Calculated properties

At the r²SCAN level, cubic BaSrAlNbO6 (No. 216) (remark: doubtful: two programs disagree under PBEsol) shows an orientation-averaged phonon thermal conductivity at 300 K of 7.644 W/(m·K) and an average lattice thermal conductivity of the isotopically pure crystal at 300 K of 7.664 W/(m·K).
At the PET-MAD-S 1.6 (machine-learned potential) level, tetragonal In2GaAlP4 (No. 82) shows an orientation-averaged phonon thermal conductivity at 300 K of 26.22 W/(m·K), a κ_ph(300 K) perpendicular to the c axis of 27.14 W/(m·K), a lattice thermal conductivity parallel to c (300 K) of 24.39 W/(m·K) and an average lattice thermal conductivity of the isotopically pure crystal at 300 K of 26.41 W/(m·K).
According to PET-OMAD-S (machine-learned potential), rhombohedral In2Al3N5 (No. 166) (under uniaxial strain of -1% in the [11-20] direction) has an orientation-averaged phonon thermal conductivity at 300 K of 10.20 W/(m·K), a κ_ph(300 K) perpendicular to the c axis of 11.76 W/(m·K), a lattice thermal conductivity parallel to c (300 K) of 7.063 W/(m·K) and an average lattice thermal conductivity of the isotopically pure crystal at 300 K of 10.21 W/(m·K).
According to PET-OMAD-S (machine-learned potential), trigonal SnGe2STe2 (No. 156) (under an applied pressure of 2 GPa) has an orientation-averaged phonon thermal conductivity at 300 K of 1.688 W/(m·K), a κ_ph(300 K) perpendicular to the c axis of 1.644 W/(m·K), a lattice thermal conductivity parallel to c (300 K) of 1.774 W/(m·K) and an average lattice thermal conductivity of the isotopically pure crystal at 300 K of 1.697 W/(m·K).